C22H18N4O4 (P-1) by r2SCAN+rVV10 → 2p-projected electron count per N site in the occupied bands 3.6, VBM-referenced center of mass of the occupied N 2p partial DOS -6.53 eV